First-principles data

LDA predicts that PbMg₅Se₆ (lead magnesium selenide) (C2/m, #12) has a calculated direct gap Eg,dir of 2.398 eV. SCAN predicts that RuNiCu intermetallic (Imm2, #44) (pressure: 10 GPa) has a mean atomic volume of 11.3 Å^3/atom. OFR2 predicts that Co₂HfZr₂S₈ (cobalt hafnium zirconium sulfide) (C2/m, #12) (with the lattice vectors of Mn₂HfZr₂S₈) has a calculated energy band gap of 0.00 eV. MS1 predicts that Al₄NbGa₃ intermetallic (I4/mmm, #139) has a calculated energy band gap of 0.00 eV. r2SCAN gives MnPd₂Au intermetallic (Fm3̄m, #225) a mean atomic volume of 15.9 Å^3/atom. SevenNet-l3i5 (machine-learned potential) gives W8Pt (I4/mmm) a lowest Γ-point phonon frequency excluding acoustic modes (imaginary reported as negative) of 72.55 cm-1. HSE06 predicts that VPdCoNi intermetallic (Pmmm, #47) has a calculated energy band gap of 0.00 eV. r2SCAN gives KTlC₂O₆ (R3̄, #148) (remark: doubtful) a directionally averaged hole effective mass (harmonic mean) of 3.244 m₀. PBEsol predicts that Cs₂ScI₅ (cesium scandium iodide) (P4/mmm, #123) (+1.5% [001] uniaxial strain) (remark: doubtful) has a directionally averaged hole effective mass (harmonic mean) of 0.786 m₀. DD-RSH-CAM predicts that KTlI₂ (potassium thallium iodide) (R3̄m, #166) (pressure: 6 GPa) has a calculated energy band gap of 3.99 eV. PBEsol gives Al₃AuO₆ (aluminum gold oxide) (P1̄, #2) a density of 6.163 g cm⁻³, a mean distance to the closest neighbouring atom of 1.836 Å, a lattice parameter a of 2.971 Å, a cell parameter along the b axis of 5.046 Å, a unit cell dimension c of 6.926 Å and a mean radius of the first coordination shell around the aluminum site of 2.081 Å. r2SCAN predicts that TaMoIr6 (P-6m2) has a mean atomic volume of 14.7 Å^3/atom. PBEsol+DMFT gives CaMg2Co (Cmcm) (on the lattice of CaMg2Ir) a largest long-lived d-shell local moment in the paramagnetic state of 0.436 Bohr magnetons, a largest instantaneous d-shell magnetic moment of 1.298 Bohr magnetons and a quasiparticle mass renormalisation of 1.605. rSCAN gives BiPb₂NbO₆ (bismuth lead niobium oxide) (Amm2, #38) a calculated direct gap Eg,dir of 2.117 eV. PET-MAD-S 1.6 (machine-learned potential) gives Na₂HgSnS₂Te₂ (Fmm2, #42) (+0.5% [001] uniaxial strain) a mean atomic volume of 32.5 Å^3/atom. HISS predicts that Sc₂Co₉Ga intermetallic (P4/mmm, #123) has a density of states N(E) averaged over approximately EF ± 0.4 eV of 0.165 states/eV per atom, a spin polarization P close to the Fermi level of 77.12 % and a maximum local spin moment of 2.264 Bohr magnetons.